First-principles data

* ScBi2FeO6 [R3], Mn substituting for Fe, 1 in 4: PBE net spin moment of the cell 19 μB, largest spin moment on one atom 3.954 μB
* Nb2SrBa3O9 [P-3m1], lanthanum dopant on a barium site (12-fold site), 1-in-6 replacement: WC (remark: doubtful) net spin moment of the cell 0.500 μB, largest spin moment on one atom 0.074 μB
* Al5PAs4 [Cm], neutral vacant aluminum site (site 4 of 5), simulation box of 30 atoms: PBE (remark: doubtful) net spin moment of the cell 1 μB
* demicheleite-(Cl) (BiSCl), arsenic dopant on a sulfur site, 1-in-8 replacement: PBE+D3 (remark: doubtful: the moment doesn't fit the electron count, so bands are partly filled on this k-mesh) net spin moment of the cell 0.691 μB, largest spin moment on one atom 0.291 μB
* Ba3ZrHf2O9 [P4/mmm], Bi substituting for Hf, 1 in 4: AM05 (remark: doubtful) net spin moment of the cell 0.249 μB, largest spin moment on one atom 0.050 μB
* Mn3CdLi2O8 [R-3m], neutral vacant manganese site, simulation box of 28 atoms: LDA+U (remark: doubtful: the moment doesn't fit the electron count, so bands are partly filled on this k-mesh) net spin moment of the cell 13.83 μB, largest spin moment on one atom 3.133 μB
* GaSe, bromine dopant on a selenium site in a sheet, 1-in-18 replacement: PBEsol (remark: doubtful) net spin moment of the cell 0.000 μB, largest spin moment on one atom 0.000 μB
* CdZnSi2O6 [R3], neutral Si vacancy (site 2 of 2), 40-atom cell: PBEsol (remark: doubtful) net spin moment of the cell 4 μB, largest spin moment on one atom 0.403 μB
* GaIn3O6 [R3], cerium dopant on an indium site (site 3 of 3), dopant: Ce, 8.33%: PBE (remark: doubtful) net spin moment of the cell 0.001 μB, largest spin moment on one atom 0.001 μB
* MoWHO5 [Imm2], far pair: PBE+rVV10L+U (remark: doubtful: a missing or small moment may come from starting with too little spin, or none) net spin moment of the cell 0.480 μB
* TiHfPb2O6 [I4mm], antimony dopant on a lead site, 1-in-8 replacement: SCAN net spin moment of the cell 0.927 μB, largest spin moment on one atom 0.532 μB
* AlGa5P3Sb3 [P3m1], neutral vacant gallium site (site 4 of 5), simulation box of 36 atoms: HSE06 net spin moment of the cell 1 μB, largest spin moment on one atom 0.265 μB